With DFT (r2SCAN), we obtain for Ba4Lu6O13 (Iba2) a mean Bader effective charge Q_B of Ba of 1.53 e, a mean Bader effective charge Q_B of Lu of 2.12 e and a mean Bader effective charge Q_B of O of -1.45 e.
With DFT (r2SCAN), we obtain for orthorhombic LaZn₅ (Cmmm) a mean Bader effective charge Q_B of La of 1.32 e and a mean Bader effective charge Q_B of Zn of -0.26 e.
Calculations on L11 CoPt with DFT (r2SCAN) yield a mean Bader effective charge Q_B of Co of 0.44 e and a mean Bader effective charge Q_B of Pt of -0.44 e.
With DFT (r2SCAN), we obtain for Ca3Cu4Zn2 (C2/m) a mean Bader effective charge Q_B of Ca of 1.36 e, a mean Bader effective charge Q_B of Cu of -0.80 e and a mean Bader effective charge Q_B of Zn of -0.44 e.